Computed values

| crystal | space group | system | method | remark | result |
|---|---|---|---|---|---|
| manganese molybdate | #13 | (001)-oriented surface, film thickness 4.7 Å | r2SCAN | not the ground state | electron affinity χ 5.01 eV |
| nickel phosphorus trisulfide | #12 | neutral nickel-on-sulfur antisite (site 2 of 2), supercell size: 30 atoms | rev-vdW-DF2 | - | total spin moment per cell 0.000 Bohr magnetons; maximum atom-resolved spin moment 1.023 Bohr magnetons |
| SnSi2Ge3 | P3m1 | - | HSE06 | doubtful: the step to a band edge, which was taken from another method's bands, may not hold here | calculated HOMO-LUMO gap 0.000 eV |
| WTa | #65 | (010)-oriented surface, film thickness 13.9 Å | r2SCAN | - | density of states N(E) averaged over approximately E_F ± 0.2 eV 0.824 states/eV per atom |
| VHfTe4 | #10 | - | PBE+D3(BJ) | - | cell length a 6.424 Å; b-axis lattice constant 3.740 Å; c-axis lattice parameter 6.532 Å; mass density 7.828 g cm⁻³; mean NN distance 2.756 Å; interaxial angle β in the conventional cell 90.16 deg |
| germanium telluride | - | 2D sheet | HSE06 | - | calculated VBM–CBM gap 1.27 eV |
| AlInO3 | #161 | - | PBEsol | - | bulk elastic modulus 181 GPa |
| Nb4TeS3Se4 | - | 2D sheet | SevenNet-l3i5 (machine-learned potential) | - | enthalpy of formation -0.82 eV/atom |
| C16 NiZr2 | - | - | PBE | - | density of states N(E) averaged over approximately E_F ± 0.2 eV 1.081 states/eV per atom |
| SnPb3O4 | #6 | 2D sheet, 2-layer-thick film | rev-vdW-DF2 | - | calculated direct band gap 1.711 eV |
| Cs3HF2 | Immm | - | PBEsol | - | θ_D from the mean sound velocity 164.1 K |
| Ga3InAl2P6 | #8 | - | PBEsol | doubtful | electron effective mass 0.23 m₀ |
| monoclinic aluminum niobate | - | (100)-oriented surface, film thickness 17.5 Å | PBE0@PBE | - | calculated direct band gap 6.001 eV |
| L12 Au3Li | - | (111)-oriented surface, film thickness 6.9 Å | PBEsol | - | mean NN distance 2.793 Å; slab thickness between the outermost nuclei 5.016 Å; shortest interatomic distance d_min 2.768 Å |
| Sn2SiC | #160 | (11-20)-oriented surface, film thickness 7.7 Å | LDA | - | vacuum work function 4.54 eV |
| Al6Fe | #63 | neutral missing iron atom, supercell size: 28 atoms | revTPSS | - | density of states N(E) averaged over approximately E_F ± 0.4 eV 0.411 states/eV per atom |